At the HSE12s level, TiFe2Al5 (space group I4/mmm) shows a net magnetic moment μ of 0.65 μB/atom.
At the r2SCAN level, a P-on-Se substitution in parkerite-type Bi2Rh3Se2 (25% P doping) shows a density of states within about 0.4 eV of the Fermi energy of 0.467 states/eV per atom.
At the r2SCAN level, the (111) surface of Hf2Ru6C (space group Fm-3m) (9.1 Å film) shows a surface formation energy of 2.71 J/m2.
According to rVV10, a sheet of Zr2TiTe6 (space group C2/m) (2 layers) has a WF of 5.04 eV.
At the TASK level, a (100)-oriented surface of hafnium silver germanide HfAgGe2 (space group #129) (slab thickness = 5.8 Å) shows a WF of 4.10 eV.
At the r2SCAN level, the (11-20) surface of KBiSSe (space group R3m) (4.2 Å film) shows a surface formation energy of 0.24 J/m2.
At the PET-OMat-S+D3(BJ) (machine-learned potential) level, half-Heusler IrHfAs shows a G_VRH of 51.91 GPa, an isotropic Young's modulus in the Voigt–Reuss–Hill (VRH) scheme of 139.9 GPa, an elastic tensor component C11 of 205.7 GPa, an elastic tensor component C12 of 127.6 GPa, an elastic tensor component C44 of 62.79 GPa and a Hill-averaged Poisson ratio of 0.348.
At the HSE06 level, I substituting for Se (site 1 of 3) in Cd7ZnS5Se3 (space group P3m1) (1 in 9) (remark: doubtful) shows a computed widest DOS gap near the Fermi level EF of 1.249 eV.
At the HSE06 level, ordered Na0.5Li0.5Mg2InSe4 (space group #6) shows a photon energy at which the absorption coefficient reaches 10 μm⁻¹ of 3.533 eV, a reflectivity R(λ = 589 nm) of 15.97 %, a refractive index at a wavelength of 589 nm of 2.331, an extinction coefficient at 589 nm of 0.008, a refractive index at a wavelength of 193 nm of 2.589 and an extinction coefficient at 193 nm of 1.449.
At the r2SCAN level, the (100) surface of MoNi8 (space group I4/mmm) (11.2 Å film) (remark: doubtful: the cells may be in different spin or electronic states, so their differences needn't come from the stated change) shows a WF of 4.82 eV.
At the r2SCAN level, ordered Mg0.5Cd0.5O (space group #59) shows an E_form of -2.05 eV atom⁻¹.
According to HSE06, a neutral missing Ag atom in Au3Ag intermetallic (space group #194) (24 atoms per supercell) (remark: doubtful) has a density of states within about 0.4 eV of the Fermi energy of 0.196 states/eV per atom.